{"compound": "Bi2ErSc", "space_group": "#164", "system": "(10-10)-oriented surface", "method": "r2SCAN", "r²SCAN adsorption energy E_ads of molecularly adsorbed NH3 [eV]": -1.30}
{"compound": "Al2Au2Pr", "space_group": "#129", "system": "(112)-oriented surface", "method": "r2SCAN", "r²SCAN adsorption energy E_ads of molecularly adsorbed NH3 [eV]": -1.02}
{"compound": "TiNb2O6", "space_group": "P42/mnm", "system": "(110) surface", "method": "r2SCAN", "r²SCAN adsorption energy E_ads of molecularly adsorbed NH3 [eV]": -1.19}
{"compound": "SiTe4Y5", "space_group": "#87", "system": "(310)-oriented surface", "method": "r2SCAN", "r²SCAN adsorption energy E_ads of molecularly adsorbed NH3 [eV]": -1.03}
{"compound": "Sc5As4Te", "space_group": "Immm", "system": "(010) surface", "method": "r2SCAN", "r²SCAN adsorption energy E_ads of molecularly adsorbed NH3 [eV]": -1.13}
{"compound": "NbFe10Co16Ni8Ga13", "space_group": "Pmm2", "system": "(001) surface", "method": "r2SCAN", "r²SCAN adsorption energy E_ads of molecularly adsorbed NH3 [eV]": -1.29}
{"compound": "Sn2Sr3Zn2", "space_group": "#71", "system": "(001)-oriented surface", "method": "r2SCAN", "r²SCAN adsorption energy E_ads of molecularly adsorbed NH3 [eV]": -0.67}
{"compound": "AlGe14Si", "space_group": "R3m", "system": "(01-12) surface", "method": "r2SCAN", "r²SCAN adsorption energy E_ads of molecularly adsorbed NH3 [eV]": -1.21}
{"compound": "ordered Hf0.25Zr0.75C", "space_group": "#221", "system": "(100)-oriented surface", "method": "r2SCAN", "r²SCAN adsorption energy E_ads of molecularly adsorbed NH3 [eV]": -0.84}
{"compound": "O4TiV2", "space_group": "#65", "system": "(010)-oriented surface", "method": "r2SCAN", "r²SCAN adsorption energy E_ads of molecularly adsorbed NH3 [eV]": -1.37}
{"compound": "AlMnSi", "space_group": "#129", "system": "(111)-oriented surface", "method": "r2SCAN", "r²SCAN adsorption energy E_ads of molecularly adsorbed NH3 [eV]": -0.89}
{"compound": "Al2BiSb", "space_group": "R3m", "system": "(11-20) surface", "method": "r2SCAN", "r²SCAN adsorption energy E_ads of molecularly adsorbed NH3 [eV]": -1.38}
{"compound": "Bi2CaZr", "space_group": "#164", "system": "(10-10)-oriented surface", "method": "r2SCAN", "r²SCAN adsorption energy E_ads of molecularly adsorbed NH3 [eV]": -1.07}
{"compound": "SiTe3Y4", "space_group": "#65", "system": "(201)-oriented surface", "method": "r2SCAN", "r²SCAN adsorption energy E_ads of molecularly adsorbed NH3 [eV]": -1.04}
{"compound": "La22OSrTe47Th", "space_group": "#1", "system": "(001)-oriented surface", "method": "r2SCAN", "r²SCAN adsorption energy E_ads of molecularly adsorbed NH3 [eV]": -1.22}
{"compound": "AsNiSc", "space_group": "#62", "system": "(210)-oriented surface", "method": "r2SCAN", "r²SCAN adsorption energy E_ads of molecularly adsorbed NH3 [eV]": -1.14}
{"compound": "ordered Ga0.25Al0.75Sb", "space_group": "#121", "system": "(102)-oriented surface", "method": "r2SCAN", "r²SCAN adsorption energy E_ads of molecularly adsorbed NH3 [eV]": -1.51}
{"compound": "C3Mn7", "space_group": "#62", "system": "(101)-oriented surface", "method": "r2SCAN", "r²SCAN adsorption energy E_ads of molecularly adsorbed NH3 [eV]": -1.10}
{"compound": "Nd5NSe4", "space_group": "P-1", "system": "(103) surface", "method": "r2SCAN", "r²SCAN adsorption energy E_ads of molecularly adsorbed NH3 [eV]": -0.83}
{"compound": "TiNi14Al", "space_group": "P4/mmm", "system": "(101) surface", "method": "r2SCAN", "r²SCAN adsorption energy E_ads of molecularly adsorbed NH3 [eV]": -1.25}
{"compound": "Fe3AlSi5", "space_group": "Cmm2", "system": "(131) surface", "method": "r2SCAN", "r²SCAN adsorption energy E_ads of molecularly adsorbed NH3 [eV]": -0.86}
{"compound": "CaSiZn", "space_group": "#194", "system": "(0001)-oriented surface", "method": "r2SCAN", "r²SCAN adsorption energy E_ads of molecularly adsorbed NH3 [eV]": -0.86}
{"compound": "ordered Ga0.25Al0.75As", "space_group": "#215", "system": "(110)-oriented surface", "method": "r2SCAN", "r²SCAN adsorption energy E_ads of molecularly adsorbed NH3 [eV]": -1.77}
{"compound": "BaSi", "space_group": "Cmcm", "system": "(010) surface", "method": "r2SCAN", "r²SCAN adsorption energy E_ads of molecularly adsorbed NH3 [eV]": -0.51}
{"compound": "HoNi4Zn", "space_group": "#216", "system": "(111)-oriented surface", "method": "r2SCAN", "r²SCAN adsorption energy E_ads of molecularly adsorbed NH3 [eV]": -1.02}
{"compound": "Al4As2SiTe", "space_group": "#82", "system": "(110)-oriented surface", "method": "r2SCAN", "r²SCAN adsorption energy E_ads of molecularly adsorbed NH3 [eV]": -1.61}
{"compound": "MoNi14Si", "space_group": "#123", "system": "(101)-oriented surface", "method": "r2SCAN", "r²SCAN adsorption energy E_ads of molecularly adsorbed NH3 [eV]": -1.31}
{"compound": "Ca2HgGa", "space_group": "Fm-3m", "system": "(110) surface", "method": "r2SCAN", "r²SCAN adsorption energy E_ads of molecularly adsorbed NH3 [eV]": -0.77}
{"compound": "TaW3B4", "space_group": "Cm", "system": "(112) surface", "method": "r2SCAN", "r²SCAN adsorption energy E_ads of molecularly adsorbed NH3 [eV]": -1.44}
{"compound": "HHf4N4Ta", "space_group": "#87", "system": "(001)-oriented surface", "method": "r2SCAN", "r²SCAN adsorption energy E_ads of molecularly adsorbed NH3 [eV]": -1.05}
{"compound": "Sc3O2Se2", "space_group": "R-3m", "system": "(10-11) surface", "method": "r2SCAN", "r²SCAN adsorption energy E_ads of molecularly adsorbed NH3 [eV]": -1.03}
{"compound": "B2TaW", "space_group": "#11", "system": "(210)-oriented surface", "method": "r2SCAN", "r²SCAN adsorption energy E_ads of molecularly adsorbed NH3 [eV]": -1.48}